Simulation summary

ZrAlSb2 (Amm2, #38) by r2SCAN => ratio of absorption cross-section to particle volume for a small sphere suspended in water at wavelengths of 400 to 700 nm 10 μm²/μm³, ratio of absorption cross-section to particle volume for a small sphere suspended in water at wavelengths of 700 to 1350 nm 5.9 μm²/μm³
SrCaY2S4 (P2/m) by r2SCAN => average Bader volume of Sr 17.8 Å3, average Bader volume of Ca 13.7 Å3, average Bader volume of Y 15.5 Å3, average Bader volume of S 30.1 Å3